Computed values

We ran RPBE//rev-vdW-DF2 on the elementary step IrF6* + B* → IrF5* + BF* on Ir(100) (remark: this method puts whole depositions too far uphill) and found that its energy of reaction with all species adsorbed separately is -2.57 eV. When SiI2OH* → SiI2* + OH* on the Si-terminated (10-11) surface of hexagonal MoSi2 is calculated with rev-vdW-DF2 (remark: not checked against measurements; the surface itself rearranges), the energy of reaction with all species adsorbed separately is -0.31 eV. We ran optB88-vdW//rev-vdW-DF2 on the reaction HCOOH* → COOH* + H* on Mo(110) precovered with 2.7 CH2CHCH2 per nm² (1.12 nm² cell) (remark: not checked against measurements) and found that its energy of reaction with all species adsorbed separately is -0.49 eV. When the reaction H* + H* → H2(g) (recombinative desorption) at two bonded surface atoms (Ga-H and N-H) on otherwise bare GaN(10-10) surface with one Mg in the nearest same-type top site not bonded to the site (surface supercell of 1.32 nm²) is calculated with r2SCAN+rVV10 (remark: not checked against measurements), the energy change of reaction, final state = separated products is 1.78 eV, the reaction energy with products still adsorbed is 1.63 eV and the E_des of the gaseous product is 0.15 eV. When the dissociation of adsorbed CH3C(C)CH2 into adsorbed CH3C(C)CH and H on the Al/Ru-terminated RuAl(110) surface is calculated with rev-vdW-DF2 (remark: not checked against measurements), the energy of reaction with all species adsorbed separately is -0.04 eV. We ran r2SCAN+rVV10 on the reaction SnH3* + H* → SnH2* + H2(g) (elimination from an adsorbed fragment; the group's H leaves with the other site's H) at the two atoms of one dimer (Si-SnH3 and Si-H) on otherwise H-covered Si(001)-2×1 (2.36 nm² cell) (remark: not checked against measurements; a state may be no true minimum; the path's product lies well above the lowest) and found that its ΔE_rxn to the adsorbed products, prior to product desorption is 1.99 eV and its desorption energy E_des of the gaseous product is 0.03 eV. We ran r2SCAN+rVV10//rev-vdW-DF2 on SiHI2(ads) → SiI2(ads) + H(ads) on Mo3Si(110) (Si termination, Cl precoverage 4.4 nm⁻²) (A = 1.35 nm²) (remark: not checked against measurements; the layer rearranges into a higher form than its reference, and a lower one may exist) and found that its energy of reaction with all species adsorbed separately is 0.07 eV. We ran rev-vdW-DF2//r2SCAN+rVV10 on the reaction O-H* + O-Cu(acac)* → (O)2Cu* + Hacac (later ligand exchange; following O-H* + Cu(acac)2 → O-Cu(acac)* + Hacac; the grafted Cu is bonded to one O and one OH of the surface) on OH-covered a-SiO2 with 4.1 OH nm⁻² (surface supercell of 1.45 nm²) (remark: not checked against measurements; may be largely strain; one patch of a glass that a learned potential made) and found that its energy change of reaction, final state = separated products is 1.69 eV, its reaction energy with products still adsorbed is 0.77 eV and its E_des of the gaseous product is 0.92 eV. We ran RPBE//rev-vdW-DF2 on the reaction Al(CH3)* + H* → Al* + CH4* on Al-terminated D023-ZrAl3(110) (remark: this method puts whole depositions too far uphill) and found that its energy of reaction with all species adsorbed separately is -0.13 eV. We ran r2SCAN+rVV10 on the etch step (*Ge)GeF3 + H2O(g) → *GeH + GeF3(OH)(g) (H2O breaking the last Ge-Ge back bond; once the site has reacted with 2 HF) on slab of Ge(111) whose top-layer atoms are each capped with one H (in-plane cell area of 1.25 nm²) (remark: not checked against measurements; may include the relief of strain in an etched pit) and found that its energy of reaction for infinitely separated reactants and products is 0.35 eV, its energy of the adsorbed products relative to the separated reactants is -0.08 eV and its desorption energy of the gas-phase product is 0.44 eV. We ran r2SCAN+rVV10 on the etch step SF4(g) → F (on 3 La) + SF3 (on 2 La and 1 O), with the surface's La-O formed (SF4 breaking its S-F bond) on hexagonal La2O3, clean (0001) surface (in-plane cell area of 1.20 nm²) (remark: not checked against measurements) and found that its ΔE (separated reactants → product) is -1.87 eV. We ran r2SCAN+rVV10//rev-vdW-DF2 on the reaction Al(CH3)F* → AlF* + CH3* on Al-terminated NiAl(100) (remark: this method puts whole depositions too far uphill) and found that its energy of reaction with all species adsorbed separately is -0.26 eV. We ran rev-vdW-DF2//r2SCAN+rVV10 on the ligand transfer F* + GeCl4 → Cl* + GeFCl3, which hands Cl to a top Ga atom (originally bonded to 3 F and 2 O) on fluorinated β-Ga2O3(010) with 11.6 F/nm² (cell area 1.37 nm²) (remark: not checked against measurements; the ligand ends on another atom; the surface is metastable, as it has a lower form) and found that its reaction energy from the strongest-bound state located to the separated products is 0.75 eV. When the reaction RhO(CH2CHCH2)* → RhO* + CH2CHCH2* on Rh(100) is calculated with r2SCAN+rVV10//rev-vdW-DF2 (remark: this method puts whole depositions too far uphill), the energy of reaction with all species adsorbed separately is 0.01 eV. We ran rev-vdW-DF2 on dissociation of adsorbed N2H4 into 2 adsorbed NH2 on Pt(111) (remark: not checked against measurements) and found that its energy of reaction with all species adsorbed separately is -0.70 eV. We ran r2SCAN+rVV10 on the reaction Si-C + H2S → Si-SH + H-C of one molecule with one Si-C bond in amorphous SiOCN with 11% H (modelled as Si40O40N18C10H14) (mean over 3 typical bonds) (remark: this method missed its lab check on reaction energies; the glass is a bond-switching model; many such bonds gave no path) and found that its energy of reaction from the separated gas molecule and glass, negative when energetically favored is 0.69 eV. We ran HSE06-D3(BJ)//r2SCAN+rVV10 with a ωB97M-V cluster correction on the etch step (*Si)SiCl3 + HCl(g) → *SiH + SiCl4(g) (HCl breaking the last Si-Si back bond; once the site has reacted with 2 HCl) on (2×1)-reconstructed Si0.5Ge0.5(100) surface with each dimer atom terminated by one chlorine atom (on the Si atom starting with three Si–Cl bonds (2.04, 2.04, 2.04 Å) and one Si–Si bond (2.38 Å), rupture of the 2.38 Å bond, 1.22 nm² per cell) (remark: not checked against measurements; includes the strain of a crowded layer; may include the relief of strain in an etched pit; one random arrangement of the alloy) and found that its energy of reaction for infinitely separated reactants and products is -1.22 eV, its energy of the adsorbed products relative to the separated reactants is -1.71 eV and its desorption energy of the gas-phase product is 0.49 eV. We ran PBE0-D3(BJ) on r2SCAN+rVV10 geometries on the reaction Hf-O + H2S → Hf-SH + H-O of one molecule with one Hf-O bond in glassy HfO2 (3 typical bonds, averaged) (remark: the same calculation in r2SCAN+rVV10 missed its lab check on reaction energies; a learned potential made the glass; the search is unsure in glasses with a metal; many such bonds gave no path; at some sites the attacked bond doesn't fully break; at some sites it includes a lasting rearrangement of the glass) and found that its energy of reaction from the separated gas molecule and glass, negative when energetically favored is 2.66 eV. We ran RPBE//rev-vdW-DF2 on SiHCl3* scission to SiHCl2* + Cl* over Ni-terminated δ-phase Ni2Si (100) (lattice axes b < a < c) carrying 5.7 preadsorbed CO per nm² (A = 1.05 nm²) (remark: not checked against measurements; the layer rearranges into a higher form than its reference, and a lower one may exist; it may split as it lands) and found that its energy of reaction with all species adsorbed separately is -0.57 eV. When the reaction CH3C(C)CH* → CH3CC* + CH* on Al/Cu-terminated θ-CuAl2(101) is calculated with RPBE//rev-vdW-DF2 (remark: not checked against measurements), the energy of reaction with all species adsorbed separately is 1.17 eV. When the reaction Co(acac)2* → Co(acac)* + acac* on Co/Si-terminated CoSi2(110) (acac: acetylacetonate) is calculated with rev-vdW-DF2 (remark: this method puts whole depositions too far uphill), the energy of reaction with all species adsorbed separately is -1.63 eV. When adsorbed CH3CHCH3 → adsorbed CH3CCH3 + adsorbed H on η2-CuAl(001) with Al/Cu termination, lattice axes labelled so that b < c < a is calculated with r2SCAN+rVV10//rev-vdW-DF2 (remark: not checked against measurements), the energy of reaction with all species adsorbed separately is 0.88 eV. When the ligand transfer F* + BCl3 → Cl* + BFCl2, which hands Cl to a top In atom (originally bonded to 6 F; already with 2 Cl in place of as many F) on InF3 (01-12) surface (cell area 1.17 nm²) is calculated with RPBE//r2SCAN+rVV10 (remark: not checked against measurements; a state may be metastable), the reaction energy with the surface in its lowest-energy configuration found, separated reactants to separated products is -0.27 eV. When the ligand transfer O* + BBr3 → O-BBr2* + Br*, which hands Br to a top Mg atom (originally bonded to 5 O) on bare MgO(100) (1.41 nm² cell) is calculated with ωB97M-V//r2SCAN+rVV10 (remark: not checked against measurements; the ligand ends on another atom), the ΔE_rxn (separated reactants → product) is -1.78 eV. When CH3CH2CHC(ads) → CH3CHCHC(ads) + H(ads) on HfSi(210) (Si termination, b < c < a setting) is calculated with r2SCAN+rVV10//rev-vdW-DF2 (remark: not checked against measurements), the energy of reaction with all species adsorbed separately is 0.02 eV. We ran r2SCAN+rVV10 on the etch step (*N)(*O)2Si(NH2) + HF(g) + H2O(g) → (*O)2SiF(NH2) + *NH + H2O(g) (HF breaking the Si-N back bond, with H2O as the proton's relay) on a-Si2N2O with coverages of 1.7 nm⁻² for NH2, 3.4 nm⁻² for OH and 3.4 nm⁻² for NH (cleavage of the 1.72 Å bond of the Si initially coordinated by O at 1.63 and 1.64 Å and N at 1.71 and 1.72 Å, cell area 1.18 nm²) (remark: not checked against measurements; its edge-sharing tetrahedra may be unusually reactive; one patch of a glass that a learned potential made; one site of one small amorphous model; the surface is metastable, as it has a lower form) and found that its energy of reaction for infinitely separated reactants and products is -0.68 eV, its energy of the adsorbed products relative to the separated reactants is -1.28 eV and its desorption energy of the gas-phase product is 0.60 eV. When the etch step *OH + *OH → *O + H2O(g) (H2O forming from OH and a neighbouring OH; once the site has reacted with 2 HF) on unmodified (-111) face of monoclinic-phase ZrO2 (cell area 1.33 nm²) is calculated with HSE06-D3(BJ)//r2SCAN+rVV10 (remark: not checked against measurements; the initial surface may have a lower form), the ΔE_rxn including desorption of the products is 2.85 eV and the ΔE_rxn (to adsorbed products) is 1.15 eV. We ran r2SCAN on r2SCAN+rVV10 geometries on the reaction La-O + H2 → La-H + H-O of one molecule with one La-O bond in glassy LaAlO3 (lowest among the bonds of this kind examined) (remark: the same calculation in r2SCAN+rVV10 missed its lab check on reaction energies; a learned potential made the glass; the search is unsure in glasses with a metal; the attacked bond doesn't fully break) and found that its energy of reaction from the separated gas molecule and glass, negative when energetically favored is -0.09 eV. When the reaction O-H* + TiCl4 → O-TiCl3* + HCl (first ligand exchange) on OH-covered a-Al2O3 with 7.2 OH nm⁻² (surface supercell of 1.11 nm²) is calculated with r2SCAN+rVV10 (remark: not checked against measurements; one patch of a glass that a learned potential made; other bonds change too), the E_rxn (separated products vs. separated reactants) is -0.95 eV, the reaction energy ΔE, separated reactants → adsorbed products (before desorption) is -1.19 eV and the E_des of the gaseous product is 0.24 eV. We ran r2SCAN on r2SCAN+rVV10 geometries on the reaction In-O + H2 → In-H + H-O of one molecule with one In-O bond in glassy InGaZnO4 (lowest among the bonds of this kind examined) (remark: the same calculation in r2SCAN+rVV10 missed its lab check on reaction energies; a learned potential made the glass; the search is unsure in glasses with a metal; reducing the cations instead may be far more favourable; may be too high, as the bonds picked for it gave no value; includes a lasting rearrangement of the glass) and found that its energy of reaction from the separated gas molecule and glass, negative when energetically favored is 0.00 eV. We ran rev-vdW-DF2 on the reaction Ni(iPr-amd)* → Ni* + iPr-amd* on Ni/Si-terminated NiSi(010) (axes b < a < c) (iPr-amd: N,N'-diisopropylacetamidinate) (remark: this method puts whole depositions too far uphill) and found that its energy of reaction with all species adsorbed separately is -0.06 eV. We ran rev-vdW-DF2 on the reaction Ni(CH3C(CH2)CH3)Cl* → NiCl* + CH3C(CH2)CH3* on Al-terminated Ni2Al3(10-11) (remark: this method puts whole depositions too far uphill) and found that its energy of reaction with all species adsorbed separately is -0.39 eV.